With r²SCAN, we obtain for GaS2BrO8 (space group C2/m) an electron mass (along [101]) of 0.46 m_e, an electron mass (along b) of 1.5 m_e and an electron mass (at 3° from [10−1]) of 39 m_e. Calculations on CsRuH2Cl8 (space group C2/m) with r2SCAN+rVV10 yield a nearest neighbours (H–Cl) of 1.32 Å, a nearest neighbours (Ru–Cl) of 2.30 Å and a nearest neighbours (Cs–Cl) of 3.42 Å. With r²SCAN, we obtain for Y4Ru2Ag (space group R-3m) a bulk modulus of 85 GPa. With r²SCAN, we obtain for PbFCl-type NdOCl a bulk modulus of 84 GPa. With r²SCAN, we obtain for SrCu4Al4 (space group I4/m) a quadrupole coupling size (Cu) of 26.4 MHz, a highest NQR line (Cu) of 13.2 MHz, a field gradient Vzz (Al) of -1.58 ×10²¹ V/m², a field gradient's asymmetry (Al) of 0.84, a quadrupole coupling size (Al) of 5.60 MHz and a highest NQR line (Al) of 1.52 MHz. With r2SCAN+rVV10 shifted to the HSE06 gap, we obtain for (H3O)2SO4·6H2O (space group Cc) a refractive index at 589 nm (perpendicular to the ab plane) of 1.42, a refractive index at 589 nm (along b) of 1.45 and a refractive index at 589 nm (along a) of 1.45. With r²SCAN, we obtain for Ni2RhPt3 (space group P4/mmm) a shear modulus of 110 GPa, a Young's modulus of 286 GPa, a Poisson ratio of 0.30, a density of 16.3 g/cm³, a hydrostatic bulk modulus of 242 GPa and a universal anisotropy index of 0.43. Calculations on TaCo (space group Pnma) with r²SCAN yield a states at the Fermi level per eV per atom of its element (Ta 5d) of 0.33 and a states at the Fermi level per eV per atom of its element (Co 3d) of 0.21. Calculations on Y2MgPd2 (space group Immm) with r²SCAN yield a reflectance (450 nm) of 37 %, a reflectance (550 nm) of 55 %, a reflectance (633 nm) of 62 % and a reflectance (650 nm) of 62 %. With r²SCAN, we obtain for ordered LaGe0.5Si0.5 (space group Amm2) a reflectance (450 nm) of 42 %, a reflectance (550 nm) of 44 %, a reflectance (633 nm) of 45 % and a reflectance (650 nm) of 45 %. Calculations on Al7S10 (space group R32) with r²SCAN yield a mean Bader basin volume (Al) of 5.6 Å³ and a mean Bader basin volume (S) of 34.0 Å³. Calculations on MoGa3 (space group C2/m) with r²SCAN yield a permittivity at 633 nm (ε1) of 23 and a permittivity at 633 nm (ε2) of 21.